{"compound": "CsNaRe2O8", "space_group": "P-3m1, trigonal", "method": "HSE06 hybrid DFT", "calculated direct band gap [eV]": 6.05, "calculated band-gap energy (incl. SOC) [eV]": 6.01, "calculated SOC-corrected minimum direct gap [eV]": 6.03}